Computed values

gaseous In(NEt2)3 by PBE0-D3(BJ) -> shortest center-to-ligand In-N distance 2.035 angstrom, d_max(In-N), center to ligand 2.055 angstrom, intrinsic atomic orbital partial charge on the central indium 0.97 e, q_Bader(In), central atom 1.59 e